Computed values

Calculations on MnLi3Zn4 (P4/mmm) with PBEsol yield an electronic DOS in a window of about ±0.2 eV centered on the Fermi energy of 0.374 states/eV per atom, a spin polarization ratio near the Fermi energy of -14.00 %, a largest on-site spin moment of 2.682 μ_B, an E_MAE (easy axis > 0) of 0.056 meV/atom, a Ku of 0.647 MJ/m³ and an atomic orbital magnetic moment (most magnetic element) of 0.013 μ_B.